First-principles data

| compound | space group | theory | result |
|---|---|---|---|
| Hf2Hg | I4/mmm | r²SCAN | interband ε2 (0.5 eV) 10; interband ε2 (0.75 eV) 8.1; interband ε2 (1 eV) 13; interband ε2 (1.25 eV) 20; interband ε2 (1.5 eV) 18; interband ε2 (2 eV) 19 |
| YAgSn2Se4 | P2/m | r²SCAN+rVV10 | shear modulus 26.1 GPa; Young's modulus 68.7 GPa; Poisson ratio 0.32; density 6.12 g/cm³; hydrostatic bulk modulus 61.8 GPa; universal anisotropy index 1.3 |
| La2CuGaAl6 | P4mm | r²SCAN | energy of formation -0.50 eV per atom |
| NaLi2Rh3O6 | C2/m | r²SCAN shifted to the HSE06 gap | refractive index at 589 nm (at 37° from c) 2.22; refractive index at 589 nm (along b) 2.58; refractive index at 589 nm (at 48° from a) 2.58 |
| Mg3Pd2Sn3 | Cmcm | r²SCAN | electrons per atom (filled shells, Pd 4d) 9.5; band centre from the Fermi level (filled shells, Pd 4d) -3.58 eV; electrons per atom (filled shells, Sn 5s) 1.6; band centre from the Fermi level (filled shells, Sn 5s) -7.58 eV; electrons per atom (filled shells, Sn 5p) 3.3; band centre from the Fermi level (filled shells, Sn 5p) -3.00 eV |
| Ba3V(BO3)3 | R-3 | r²SCAN+U | nearest neighbours (B–O) 1.37 Å; nearest neighbours (V–O) 2.02 Å; nearest neighbours (Ba–O) 2.70 Å |
| ZnGa3Al12 | P4/mmm | r²SCAN | colour CIELAB (L*) 96; colour CIELAB (a*) 0.00; colour CIELAB (b*) -1; colour CIELAB (C*) 1 |
| SrFePdP | P4/nmm | r²SCAN | mean Bader basin volume (Sr) 18.5 Å³; mean Bader basin volume (Fe) 11.9 Å³; mean Bader basin volume (Pd) 24.3 Å³; mean Bader basin volume (P) 24.2 Å³ |